formula, space group, case, method, remark, result
layered perovskite Sr2MoO4, I4/mmm, -, "r2SCAN+rVV10, from the optical spectrum", -, plasma frequency of the Drude term 2.42 eV
BaIn3, Pm-3m, "wavelength: 633, thickness: 10", DFT (PBE), -, chroma √(a*² + b*²) 7; solar-weighted absorptance of a planar surface 22 %; daylight transmittance at a film thickness of 10 nm 39 %; hyperbolic bandwidth 0.00 eV; reflectance difference between polarizations at 633 nm 0 points
LiBaP, P-6m2, -, r2SCAN+rVV10, without LO-TO splitting, ω_max(Γ) 379 cm⁻¹
LiCrSe2, I41/amd, -, r2SCAN meta-GGA, -, largest atom-resolved magnetic moment 2.95 Bohr magnetons; μ_0M_s 0.47 T; abs((N_↑ − N_↓)/(N_↑ + N_↓)) at EF 100 %; magnetic energy difference ΔE = E_other − EFM (lowest-energy other order) 6 meV per magnetic atom